Calculations on a Vac_O^{0} center (site 1 of 3) in HfSi2O6 [C2/c] (pure-element reservoirs, 36-atom supercell) with DFT-HSE06 yield a defect formation energy of 6.4 eV.